Computed values

crystal, space group, system, functional, remark, result
InN, F-43m, interstitial B, DFT (r2SCAN), -, interstitial boron binding energy -1.72 eV; volume change on inserting one B atom 20.9 Å³; net spin moment change of the simulation cell after inserting one boron atom 0.00 μ_B
Zr4SiC3, P63/mmc, interstitial B, DFT (r2SCAN), -, interstitial boron binding energy 0.47 eV; volume change on inserting one B atom -1.0 Å³; net spin moment change of the simulation cell after inserting one boron atom 0.00 μ_B
Sc2ZnN, Cmcm, interstitial B, DFT (r2SCAN), -, interstitial boron binding energy -0.36 eV; volume change on inserting one B atom 7.4 Å³; net spin moment change of the simulation cell after inserting one boron atom 0.00 μ_B
tetragonal Tb₅Te₄Tl, I4/m, interstitial boron atom, r2SCAN+rVV10, 4f moments left out, interstitial boron binding energy -2.23 eV; volume change on inserting one B atom 13.1 Å³; net spin moment change of the simulation cell after inserting one boron atom 0.00 μ_B
tetragonal Zr₂Si (dizirconium silicide), I4/mcm, interstitial boron atom, DFT (r2SCAN), -, interstitial boron binding energy -1.43 eV; volume change on inserting one B atom 10.0 Å³; net spin moment change of the simulation cell after inserting one boron atom 0.00 μ_B
luzonite-type In3GaAs4, P-43m, interstitial B, r2SCAN+rVV10, with the framework broken, interstitial boron binding energy -3.70 eV
cubic Hf₃N₄Sc, Pm3̄m, interstitial boron atom, DFT (r2SCAN), "with one N atom pushed out of its site, sensitive to the k-mesh", interstitial boron binding energy -3.48 eV
orthorhombic C₂GaZr₄, Cmcm, interstitial boron atom, DFT (r2SCAN), -, interstitial boron binding energy -1.14 eV; volume change on inserting one B atom 7.2 Å³; net spin moment change of the simulation cell after inserting one boron atom 0.00 μ_B
orthorhombic C₂GaTa₄, Cmcm, interstitial boron atom, DFT (r2SCAN), -, interstitial boron binding energy -1.94 eV; volume change on inserting one B atom 8.4 Å³; net spin moment change of the simulation cell after inserting one boron atom 0.00 μ_B
monoclinic HgPSbSn₃, P2₁/m, interstitial boron atom, r2SCAN+rVV10, -, interstitial boron binding energy -0.90 eV; volume change on inserting one B atom -0.5 Å³; net spin moment change of the simulation cell after inserting one boron atom 0.00 μ_B
MnP-type nickel monosilicide, Pnma, interstitial boron atom, DFT (LDA), -, interstitial boron binding energy -2.08 eV; volume change on inserting one B atom 6.0 Å³; net spin moment change of the simulation cell after inserting one boron atom 0.00 μ_B
Zr4N3, C2/m, interstitial B, DFT (r2SCAN), -, interstitial boron binding energy 1.28 eV; volume change on inserting one B atom 5.3 Å³; net spin moment change of the simulation cell after inserting one boron atom 0.00 μ_B
tetragonal Mo₂Si, I4/mcm, interstitial boron atom, DFT (r2SCAN), -, interstitial boron binding energy -1.54 eV; volume change on inserting one B atom 8.9 Å³; net spin moment change of the simulation cell after inserting one boron atom 0.00 μ_B
tetragonal In₂SSe₂, I4₁md, interstitial boron atom, r2SCAN+rVV10, -, interstitial boron binding energy -1.87 eV; volume change on inserting one B atom 1.5 Å³; net spin moment change of the simulation cell after inserting one boron atom 1 μ_B
hexagonal Al₃C₅Zr₃, P6₃/mmc, interstitial boron atom, DFT (r2SCAN), -, interstitial boron binding energy -3.34 eV; volume change on inserting one B atom 7.8 Å³; net spin moment change of the simulation cell after inserting one boron atom 0.00 μ_B
hexagonal Ru₃Ta, P6̄m2, interstitial boron atom, revTPSS, -, interstitial boron binding energy -0.04 eV; volume change on inserting one B atom 8.1 Å³; net spin moment change of the simulation cell after inserting one boron atom 0.00 μ_B
perovskite O₃RuY, -, interstitial boron atom, DFT (r2SCAN), -, interstitial boron binding energy -0.86 eV; volume change on inserting one B atom 6.3 Å³; net spin moment change of the simulation cell after inserting one boron atom 1 μ_B
tetragonal Pt₈Tm, I4/mmm, interstitial boron atom, DFT (r2SCAN), 4f moments left out, interstitial boron binding energy 0.72 eV; volume change on inserting one B atom 9.5 Å³; net spin moment change of the simulation cell after inserting one boron atom 0.00 μ_B
cubic Nb₃Te, Pm3̄n, interstitial boron atom, DFT (r2SCAN), -, interstitial boron binding energy -2.78 eV; volume change on inserting one B atom 14.7 Å³; net spin moment change of the simulation cell after inserting one boron atom 0.00 μ_B
tetragonal C₄Nb₄Ta, I4/m, interstitial boron atom, DFT (r2SCAN), -, interstitial boron binding energy 1.03 eV; volume change on inserting one B atom 4.7 Å³; net spin moment change of the simulation cell after inserting one boron atom 0.00 μ_B
orthorhombic beryllium silicon nitride, -, interstitial boron atom, DFT (r2SCAN), with the framework broken, interstitial boron binding energy -7.36 eV
monoclinic C₄TaV₅, C2/m, interstitial boron atom, DFT (r2SCAN), -, interstitial boron binding energy 0.94 eV; volume change on inserting one B atom 5.6 Å³; net spin moment change of the simulation cell after inserting one boron atom 0.00 μ_B
tetragonal MgN₅Zr₄, I4/m, interstitial boron atom, DFT (r2SCAN), -, interstitial boron binding energy -4.17 eV; volume change on inserting one B atom 12.7 Å³; net spin moment change of the simulation cell after inserting one boron atom 0.00 μ_B
orthorhombic PbO₂ (plumbic oxide), Pnma, interstitial boron atom, DFT (r2SCAN), -, interstitial boron binding energy 5.75 eV; volume change on inserting one B atom 29.6 Å³; net spin moment change of the simulation cell after inserting one boron atom 0.00 μ_B